Computed values

SCAN predicts that VNbO4 in Cmmm (remark: doubtful: it includes the strain energy of another functional's geometry) has a ΔE_f of -2.84 eV/atom.

PBEsol predicts that FeCo8Ni in P3m1 has a ΔE_f of 0.02 eV/atom.